Calculated properties

Within DFT (r2SCAN), B2 PdCu is found to have a shear modulus of elasticity of 50 GPa and a Young's modulus E of 137 GPa.
Within DFT (r2SCAN), RbKSiO3 (#4) is found to have a shear modulus of elasticity of 22.3 GPa and a Young's modulus E of 57.9 GPa.
Within DFT (r2SCAN), BaZr(AsO4)2 (#12) is found to have a shear modulus of elasticity of 32 GPa and a Young's modulus E of 80 GPa.
Within DFT (r2SCAN), LuCo4B4 (#86) is found to have a shear modulus of elasticity of 120 GPa and a Young's modulus E of 307 GPa.
Tb2(AsO4)(PO4) (#7) was studied in DFT (r2SCAN), where its shear modulus of elasticity equals 61 GPa and its Young's modulus E equals 159 GPa.
Within r2SCAN+rVV10, KICl2 (#61) is found to have a shear modulus of elasticity of 5.4 GPa and a Young's modulus E of 14.3 GPa.
Within DFT (r2SCAN), Sc2Al3C3N (#194) is found to have a shear modulus of elasticity of 150.8 GPa and a Young's modulus E of 355 GPa.
TbZrS2 (R-3m) was studied in DFT (r2SCAN), where its shear modulus of elasticity equals 56 GPa and its Young's modulus E equals 145 GPa.
Li3LuAs2 (P-3m1) was studied in DFT (r2SCAN), where its shear modulus of elasticity equals 52.2 GPa and its Young's modulus E equals 121 GPa.
LuIn11P12S48 (#3) (ISPIN = 1) was studied in r2SCAN+rVV10, where its shear modulus of elasticity equals 12.5 GPa and its Young's modulus E equals 32.4 GPa.
Within DFT (r2SCAN), Sr2AuH2I (P4mm) is found to have a shear modulus of elasticity of 15.9 GPa and a Young's modulus E of 40.7 GPa.
Within DFT (r2SCAN), Na3TbCl6 (R-3) is found to have a shear modulus of elasticity of 9.9 GPa and a Young's modulus E of 24.9 GPa.